DFT results

When a neutral hafnium-on-indium antisite defect in Hf2InC MAX phase (32-atom cell, from the pure elements) is calculated with PET-MAD-S 1.6 (machine-learned potential), the defect formation energy is 1.5 eV.
We ran PBEsol on a neutral mercury-site vacancy (site 3 of 3) in Hg4SnGeSe8 (C2) (28-atom cell, from the pure elements) (remark: doubtful: it includes the strain energy of another functional's geometry) and found that its defect formation energy is 1.9 eV.